DFT results

## ZrGe3O8 (C2/m)
PBEsol results
atomic volume: 10.2 A^3/atom

## LaSnSbO6 (P-31m)
HSE06 results
atomic volume: 14.5 A^3/atom

## YPd2Pb2 (I4/mmm)
r2SCAN-L results
atomic volume: 24.2 A^3/atom

## ordered W0.75Mo0.25N (Fmm2)
r2SCAN results
atomic volume: 10.2 A^3/atom

## Zr4P3O (Cmmm)
LDA results
atomic volume: 16.2 A^3/atom

## ordered AgTe0.5S0.5 (Cmc2_1)
PBEsol results
atomic volume: 23.6 A^3/atom

## Mg2ZnAs2 (Ibam)
TM results
atomic volume: 19.2 A^3/atom

## Ta6V2Pd (Immm), +0.5% [010] uniaxial strain
PBEsol results
atomic volume: 16.3 A^3/atom

## Hg3PbS2Se2 (Cmm2)
PET-MAD-S 1.6 (machine-learned potential) results
atomic volume: 28.3 A^3/atom

## NaBi2 (Fd-3m)
MACE-MPA-0 (machine-learned potential) results
atomic volume: 34.1 A^3/atom

## beta-CsSnBr3, -1.5% equibiaxial strain in (001)
PBEsol results
atomic volume: 37.1 A^3/atom

## La2Ni3MnPb4 (P-4m2)
r2SCAN results
remark: not the ground state
atomic volume: 22.5 A^3/atom